Crystal; Symmetry; System; Functional; Result
ordered Zr0.5Ti0.5Si2; Amm2, no. 38; +2.4% (001) biaxial strain; GGA-PBEsol; "longest distance from Si to its first shell of neighbours 3.067 Å; strain normal to the (001) plane -1.742 %"
Sr2PdZnSi6; Cm; at 15 GPa; GGA-PBE; "longest distance from Si to its first shell of neighbours 2.436 Å; change in volume -13.26 %"
Ti4Si3Ge; P2/m; +0.75% uniaxial strain along [100]; GGA-PBE; "longest distance from Si to its first shell of neighbours 3.068 Å; mean transverse strain -0.195 %"
ordered Ge0.5Si0.5O2; Cmmm, no. 65; ε_[100] = -1%, uniaxial; GGA-PBEsol; "longest distance from Si to its first shell of neighbours 1.804 Å; mean transverse strain 0.136 %"
LuScSi2O7; C2, no. 5; +1.6% (010) biaxial strain; GGA-PBEsol; "longest distance from Si to its first shell of neighbours 1.647 Å; strain normal to the (010) plane -1.675 %"
titanium vanadium silicide TiVSi4; F222, no. 22; -1% (100) biaxial strain; r²SCAN; "longest distance from Si to its first shell of neighbours 2.741 Å; strain normal to the (100) plane 0.323 %"
ordered Ge0.8Si0.2; C2/m, no. 12; -1.6% (100) biaxial strain; GGA-PBE; "longest distance from Si to its first shell of neighbours 2.426 Å; strain normal to the (100) plane 0.763 %"
zirconium molybdenum platinum silicide ZrMoPt4Si6; Pm, no. 6; ε_[001] = +1.5%, uniaxial; GGA-PBEsol; "longest distance from Si to its first shell of neighbours 2.897 Å; mean transverse strain -0.459 %"
ordered NiGe0.5Si0.5; Pmm2, no. 25; ε_[100] = +1.6%, uniaxial; GGA-PBE; "longest distance from Si to its first shell of neighbours 2.777 Å; mean transverse strain -0.725 %"
titanium vanadium silicide Ti5V3Si8; Cmmm, no. 65; ε_[001] = +3%, uniaxial; r²SCAN; longest distance from Si to its first shell of neighbours 2.841 Å
CrB-type YSi; -; -1.2% (100) biaxial strain; GGA-PBE; "longest distance from Si to its first shell of neighbours 2.478 Å; strain normal to the (100) plane 0.784 %"
hafnium cobalt nickel silicide Hf3Co4Ni2Si6; F222, no. 22; -0.5% (001) biaxial strain; GGA-PBEsol; "longest distance from Si to its first shell of neighbours 2.301 Å; strain normal to the (001) plane 0.389 %"